## In9Sn2Bi (P4/mmm), neutral Sn-on-In antisite (site 3 of 4), 24-atom cell
r2SCAN+SOC results
DOS near E_F (about ±0.4 eV): 0.489 states/eV per atom

## Ni8Hf(110) (I4/mmm), 10.7 Å thick
DFT (PBEsol) results
net spin moment: 0.26 μ_B/atom

## Sn4Si4C5Ge3 (P1), neutral vacancy on the Si sublattice (site 1 of 4), 32-atom host supercell, chemical potentials taken from the elemental phases
PET-MAD-S 1.6 (machine-learned potential) results
defect formation energy: -0.50 eV

## Bi5InCa2 (I4/mmm), neutral Ca-on-Bi antisite defect (next to 6 Bi, 4 Ca and 2 In), 32-atom host supercell, chemical potentials taken from the elemental phases
SevenNet-0 (machine-learned potential) results
defect formation energy: -1.15 eV

## alpha-PbO2 (Pbcn), Fe substituting for Pb, 25% Fe
DFT (PBEsol) results
remark: doubtful: the moment doesn't fit the electron count, so bands are partly filled on this k-mesh
total spin moment per cell: 2.14 μB
highest spin magnetic moment among all atomic sites: 1.679 μB

## Au2RhY (P4/mmm), substitutional Sr on the Y site, on 1 of 8 sublattice sites
r2SCAN meta-GGA results
cell length a: 4.082 angstrom
lattice parameter c: 4.379 angstrom
avg. dopant–NN distance (12 neighbors): 3.007 angstrom
change in average atomic volume: 0.742 %

## Zn2Hg2S3Te (Pm), substitutional Br on the S site (site 3 of 6), on 1 of 12 sublattice sites
DFT (PBEsol) results
substitutional energy: 0.33 eV

## Ag4Si(001) (P-421c), 8.6 Å thick
SCC-DFTB (tight binding) results
DOS near E_F (about ±0.2 eV): 0.328 states/eV per atom